Calculations on Al2CaI8 in C2/m, monoclinic with r2SCAN+rVV10 yield a theoretical least direct gap slope with log volume of 2.96 eV and a hydrostatic bulk modulus of 8.2 GPa.
Calculations on Ta2NiBa3O9 in P-3m1, trigonal with r2SCAN+U yield a theoretical least direct gap slope with log volume of -1.94 eV, a log moment slope with log volume of -0.06 and a hydrostatic bulk modulus of 154 GPa.
With r2SCAN+rVV10, we obtain for tunisite (NaCa2Al4(CO3)4(OH)8Cl) a theoretical least direct gap slope with log volume of -4.55 eV and a hydrostatic bulk modulus of 78.2 GPa.
With DFT (r2SCAN), we obtain for MgAgSb in F-43m a theoretical least direct gap slope with log volume of -3.01 eV and a hydrostatic bulk modulus of 54.5 GPa.